| Crystal | Space group | System | Method | Remark | Result | expt. |
|---|---|---|---|---|---|---|
| Y-Hf-Al compound YHf₈Al₃ | P4/mmm | - | r²SCAN | - | shear elastic modulus 59 GPa; Young modulus 148 GPa | - |
| tantalum gallium nitride Ta₅Ga₂N | I4/mmm | (107)-oriented surface | r²SCAN | - | workfunction 4.68 eV | - |
| Ba₅Ta₄O₁₅(0001) (P-3m1)/PbS(100) (Fm-3m) interface | - | - | r2SCAN+rVV10 | - | ideal work of separation 0.526 J m-2; closest atomic contact across the interface 2.58 Å; interfacial dipole shift -1.40 eV | - |
| SrO(100) (Fm-3m) contacted by PtSb(10-10) (P6₃/mmc) | - | - | r2SCAN+rVV10 with HSE06 band edges | this method failed a lab check: a barrier's change between two metals on one substrate | n-type barrier height 2.87 eV; p-type barrier height 1.90 eV | - |
| P42/mnm MoO2(001) on R-3c Al2O3(01-12), fit 4 | - | - | r2SCAN+rVV10 | - | closest atomic contact across the interface 1.85 Å; interfacial dipole shift -0.281 eV | - |
| Zr6Re6AlSi5 | P-62c | - | r²SCAN | - | shear elastic modulus 131 GPa; Young modulus 327 GPa | - |
| Cd(0001) on a Ti-terminated PbTiO₃(100) substrate | - | - | r2SCAN+rVV10 | this method failed a lab check: a work of adhesion's change between two substrates | ideal work of separation 0.680 J m-2; Wad (capped at 2γ_metal) 0.684 J m-2; Young's contact angle 60.8 deg | - |
| hafnium titanium nitride HfTi₃N | Pm-3m | - | r²SCAN | - | net magnetic moment μ 0.00 μB/atom | - |
| junction between AlGaAs (25% Al) and Al₀.₀₆₂₅Ga₀.₉₃₇₅As₀.₅₆₂₅Sb₀.₄₃₇₅, coherently strained to (001)-oriented GaAs | - | - | HSE06 + SOC | - | conduction band discontinuity ΔEc (positive if higher in Al₀.₀₆₂₅Ga₀.₉₃₇₅As₀.₅₆₂₅Sb₀.₄₃₇₅) 0.0188 eV; valence band discontinuity ΔEv (positive if higher in Al₀.₂₅Ga₀.₇₅As) -0.715 eV; theoretical band gap Eg of Al₀.₂₅Ga₀.₇₅As 1.62 eV; theoretical band gap Eg of Al₀.₀₆₂₅Ga₀.₉₃₇₅As₀.₅₆₂₅Sb₀.₄₃₇₅ 0.927 eV | - |
| Ti3N2 | Immm | - | r2SCAN+rVV10 | - | theoretical band gap 0.00 eV | - |
| film of Sr₃V₂O₈(0001) (R-3m) on AlInP₂(100) (P-4m2) [zincblende (110)] | - | - | r2SCAN+rVV10 with HSE06 band edges | - | valence band discontinuity ΔEv (positive if higher in Sr₃V₂O₈) -2.44 eV; conduction band discontinuity ΔEc (positive if higher in Sr₃V₂O₈) 0.605 eV | - |
| Si(111) with a CoSi overlayer | - | - | r2SCAN with HSE06 band edges | - | n-type barrier height 0.517 eV; p-type barrier height 0.602 eV | CoSi on Si: Schottky barrier for electrons = 0.68 eV (n-type Si), Schottky barrier for holes = 0.38 eV (p-type) |
| film of Li₃N(10-10) (P6/mmm) on Mg₃BN₃(10-10) (P6₃/mmc) | - | - | r2SCAN+rVV10 with HSE06 band edges | - | valence band discontinuity ΔEv (positive if higher in Li₃N) 0.947 eV; conduction band discontinuity ΔEc (positive if higher in Li₃N) 0.375 eV | - |
| Im-3m Ta(110) on Im-3 IrSb3(110) | - | - | r2SCAN+rVV10 | - | closest atomic contact across the interface 2.66 Å | - |
| Im-3m K(111) on Fm-3m CaF2(111) | - | - | r2SCAN+rVV10 | - | closest atomic contact across the interface 2.91 Å; interfacial dipole shift 0.602 eV | - |
| Y-Co-Ni-Al compound Y₃CoNi₂Al₃ | P-62m | - | r²SCAN | - | volumetric mass density 5.38 g cm⁻³; energy relative to competing phases 28 meV atom⁻¹; crystal binding energy relative to isolated atoms 4.63 eV atom⁻¹; electronic density of states at the Fermi level N(EF) 0.78 per eV per atom | - |